DFT results

| Compound | Space group | System | Theory | Remark | Result |
|---|---|---|---|---|---|
| Ag2Rh3Sb | P-3m1, #164 | - | r²SCAN | - | volume 15.8 Å³ per atom |
| ordered Cs0.5K0.5Ga0.5In0.5Cl3 | R3, #146 | - | r²SCAN | - | volume 30.2 Å³ per atom |
| Bi2O4Sr | C2/m, #12 | -0.75% biaxial strain in the (100) plane | rVV10 | without LO-TO splitting | highest zone-center phonon 625 cm⁻¹ |
| KPS3 | Immm, #71 | - | SevenNet-l3i5 (machine-learned potential) | - | volume 28.4 Å³ per atom |
| AgKSe | P4/nmm, #129 | +5.4% shear strain between [001] and [110] | r²SCAN | without LO-TO splitting | highest zone-center phonon 149 cm⁻¹ |
| AlCdGaSe3Te | P1, #1 | +3% biaxial strain in the (100) plane | SOGGA | - | volume 27.5 Å³ per atom |
| C2Ti3 | P-3m1, #164 | - | r²SCAN | - | density of states within about 0.2 eV of the Fermi level 0.645 states/eV per atom |
| Bi2Ca2SSr2 | I4/mmm, #139 | - | PBEsol | - | lowest optical phonon at the zone centre (negative if imaginary) 49.08 cm⁻¹ |